Crystal & Space group & Functional & Remark & Result \\
\hline
Ti$_3$SnO & Pm$\bar{3}$m & DFT-r2SCAN & - & nearest-neighbour bond length d(Ti–O) 2.10 Å; nearest-neighbour bond length d(Ti–Sn) 2.97 Å \\
Sc$_3$GaC & Pm$\bar{3}$m & DFT-r2SCAN & - & real dielectric function ε$_1$(633 nm) 14; imaginary part of the dielectric function at 633 nm 14 \\
La$_2$Ni$_3$PtSi$_4$ & P$\bar{4}$m2 & DFT-r2SCAN & - & average Bader volume per La atom 19.6 Å^3; average Bader volume per Ni atom 14.5 Å^3; average Bader volume per Pt atom 22.4 Å^3; average Bader volume per Si atom 15.1 Å^3 \\
TaVRh & Amm2 & DFT-r2SCAN & - & D(E$_F$) 0.98 per eV per atom \\
HoCuS$_2$ & Pnma & DFT-r2SCAN & 4f levels left out & band gap pressure coefficient -16.1 meV/GPa; calculated band gap volume deformation potential 1.28 eV; calculated slope of the minimum direct gap vs. ln(V/V$_0$) 0.44 eV; K 79.5 GPa \\
YNiSn4 & Cmmm & DFT-r2SCAN & - & V$_{zz}$ at the Y nucleus -0.83 ×10²¹ V/m²; asymmetry parameter of the electric field gradient at Y 0.52; V$_{zz}$ at the Ni nucleus 0.49 ×10²¹ V/m²; asymmetry parameter of the electric field gradient at Ni 0.15; Ni quadrupolar coupling magnitude 1.91 MHz; position of the highest-frequency peak in the nickel NQR spectrum 0.961 MHz \\
BaPdAuGa2 & P4/nmm & DFT-r2SCAN & - & D(E$_F$) with spin-orbit interaction 0.41 per eV per atom \\
CsZnBe$_2$F$_8$ & R$\bar{3}$ & DFT-r2SCAN & - & nearest-neighbour bond length d(Be–F) 1.52 Å; nearest-neighbour bond length d(Zn–F) 1.96 Å; nearest-neighbour bond length d(Cs–F) 3.01 Å \\
ZrNi$_4$Al$_8$ & I4/mmm & DFT-r2SCAN & - & ⟨q$_{Bader}$⟩(Zr) 1.34 e; ⟨q$_{Bader}$⟩(Ni) -2.46 e; ⟨q$_{Bader}$⟩(Al) 1.06 e \\
Sr$_3$AsP$_2$ & P$\bar{6}$2m & r²SCAN+rVV10 & - & conduction-band effective mass parallel to the ab plane 1.1 m_0; m$_e$*[001] 0.14 m_0 \\
NiPt$_2$Se$_6$ & C2/m & DFT-HSE06 & - & calculated band-gap energy 0.17 eV \\
La$_{10}$Sn$_3$P$_3$ & P$\bar{6}$2m & DFT-r2SCAN & - & average Bader volume per La atom 27.1 Å^3; average Bader volume per Sn atom 39.6 Å^3; average Bader volume per P atom 32.3 Å^3 \\
Cs2NiIrO6 & P-3m1 & r²SCAN+U & - & cell volume per atom 17.6 Å^3/atom \\
Cr$_{21}$Fe$_2$C$_6$ & Fm$\bar{3}$m & DFT-r2SCAN & - & compression modulus 237 GPa \\
K$_3$AuO & Pm$\bar{3}$m & r²SCAN+rVV10 & - & electron density-of-states effective mass 0.85 m_0; conduction band effective density of states N$_c$ at 300 K 2e+19 per cm³; gap to the next-higher conduction band 2.26 eV; effective mass of a hole (m*$_h$) 2.2 m_0; m$_h$* (DOS) 9.1 m_0; effective density of states for holes at T = 300 K 6.8e+20 per cm³ \\
MgNi$_2$Sn$_4$ & R$\bar{3}$m & DFT-r2SCAN & - & E$_f$ -0.17 eV atom⁻¹ \\
Na$_2$ZrMo$_3$O$_{12}$ & C2/c & DFT-r2SCAN & - & ΔE$_{hull}$ 7 meV/atom; cohesive energy 5.70 eV atom⁻¹; theoretical density 4.56 g/cm3 \\
Na$_3$Sc$_3$NpSe$_8$ & R$\bar{3}$m & r²SCAN+rVV10 shifted to the HSE06 gap & - & RI (long-wavelength limit) 2.49; optical permittivity ε$_{opt}$ 6.21; n(589 nm) 2.73; long-wavelength refractive-index anisotropy 0.253; birefringence Δn at 589 nm 0.387; direct absorption edge (α = 1 μm⁻¹) 2.48 eV \\
RbNaTiF6 & P312 & r²SCAN shifted to the HSE06 gap & - & direct absorption edge (α = 1 μm⁻¹) 7.35 eV; calculated energy difference ΔE (absorption onset minus band gap) 0.02 eV; direct absorption edge (α = 10 μm⁻¹) 7.68 eV; direct contribution to the absorption coefficient at 589 nm 0.00 per μm; ideal solar cell efficiency for a 0.5 μm thick absorber with direct absorption only 0.0 % \\
Pr$_2$Re$_3$Si$_5$ & P4/mnc & DFT-r2SCAN & - & ρ × λ (worst axis) 86.9 ×10⁻¹⁶ Ω m² \\
MgBi$_2$ & C2/m & r²SCAN+rVV10 & - & real dielectric function ε$_1$(633 nm) -7.7; imaginary part of the dielectric function at 633 nm 15 \\
SrBiO3 & C2/c & DFT-r2SCAN & - & Bi 6s orbital occupancy per atom 1.4; mean energy of the filled bismuth 6s states measured from the valence band edge -8.87 eV; Bi 6p orbital occupancy per atom 1.2; mean energy of the filled bismuth 6p states measured from the valence band edge -4.45 eV; O 2p orbital occupancy per atom 5.1; mean energy of the filled oxygen 2p states measured from the valence band edge -2.64 eV \\
C$_{28}$H$_{34}$CoN$_4$O$_{12}$ & P$\bar{1}$ & r²SCAN+rVV10 & - & electron density-of-states effective mass 9.4 m_0; conduction band effective density of states N$_c$ at 300 K 7.2e+20 per cm³; E(next same-spin CB) − E(lowest CB) 0.10 eV; opposite-spin CB edge relative to the overall CB minimum 0.14 eV; m$_h$* (DOS) 13 m_0; effective density of states for holes at T = 300 K 1.2e+21 per cm³ \\
Ba$_2$AgZn$_4$Al$_3$ & P$\bar{4}$m2 & DFT-r2SCAN & - & compression modulus 52 GPa \\